First-principles data

[r²SCAN+U] orthorhombic KBaCrO4 in Pnma, #62: average on-site plus induced spin moment μs per Cr = 1 μ_B
[DFT-r2SCAN] orthorhombic Hf3Cu2Ge3 in Cmcm, #63: interband ε2 at 0.5 eV = 37, interband ε2 at 0.75 eV = 29, interband ε2 at 1 eV = 30, interband ε2 at 1.25 eV = 29, interband ε2 at 1.5 eV = 23, interband ε2 at 2 eV = 20
[DFT-r2SCAN] tetragonal La8PtGe5 in I-4, #82: number of electrons in occupied 5d states per La atom = 2.0, centre of gravity of the occupied La 5d states with respect to the Fermi energy = -1.89 eV, number of electrons in occupied 4f states per La atom = 0.2, centre of gravity of the occupied La 4f states with respect to the Fermi energy = -1.34 eV, number of electrons in occupied 5d states per Pt atom = 8.9, centre of gravity of the occupied Pt 5d states with respect to the Fermi energy = -3.53 eV
[DFT-r2SCAN] hexagonal Ti2IrAl3 in P6_3/mmc, #194: shortest Ir–Al distance = 2.52 Å, shortest Ti–Al distance = 2.95 Å
[r²SCAN+U] trigonal BiNiPuO6 in P-31c, #163: formation energy per atom = -1.77 eV/atom
[DFT-r2SCAN] tetragonal La2IrPt3Si4 in P-4m2, #115: bulk modulus B = 156 GPa
[r²SCAN+SOC] tetragonal Tl4OsO5 in I4, #79: valence-band spin-splitting energy = 63 meV, CB spin splitting = 140 meV, CB spin-splitting coefficient α = 0.62 eV Å
[DFT-HSE06] monoclinic Ba3Pb(SO4)4 in Pm, #6: calculated energy gap = 6.58 eV
[DFT-r2SCAN] tetragonal LaRu2As2 in I4/mmm, #139: interband ε2 at 3 eV = 9.2, interband ε2 at 5 eV = 9.8
[r²SCAN+rVV10] BiSbP in P-1: Sb quadrupolar coupling constant CQ (absolute value) = 126 MHz, highest Sb NQR frequency = 34.2 MHz, principal EFG component Vzz at the P site = -3.81 ×10²¹ V/m², P quadrupolar asymmetry parameter ηQ = 0.45
[r²SCAN+rVV10] triclinic C15H10BrClO2S in P-1, #2: electron density-of-states effective mass = 4.5 m₀, Nc at 300 K = 2.4e+20 per cm³, splitting between the lowest and second-lowest conduction bands = 0.01 eV, effective hole mass = 17 m₀, effective hole mass for density of states calculations = 11 m₀, hole effective density of states (Nv) at 300 K = 8.7e+20 per cm³
[DFT-r2SCAN] BaRh in Pnma: interband ε2 at 0.5 eV = 50, interband ε2 at 0.75 eV = 23, interband ε2 at 1 eV = 11, interband ε2 at 1.25 eV = 14, interband ε2 at 1.5 eV = 19, interband ε2 at 2 eV = 19
[r²SCAN+U] triclinic FeCr2V3(PO4)6 in P1, #1: electron m* at 8° relative to the c axis = 6.1 m₀, electron effective mass at 6° from [11−1] = 22 m₀, electron effective mass at 4° from [1−10] = 32 m₀
[r²SCAN+rVV10] monoclinic Sc(OH)2Cl in P2_1/m, #11: avg. Bader charge (Sc) = 2.14 e, avg. Bader charge (O) = -1.30 e, avg. Bader charge (H) = 0.60 e, avg. Bader charge (Cl) = -0.74 e
[DFT-r2SCAN] rhombohedral CeCo12B6 in R-3m, #166: atomic volume = 9.8 A^3/atom
[DFT-HSE06] hexagonal LaRhTe in P6_3/mmc, #194: calculated energy gap including spin-orbit interaction = 0.00 eV